* monoclinic K2Cu2Pt3S8 (C2/m): r²SCAN volume per atom 22 Å³ per atom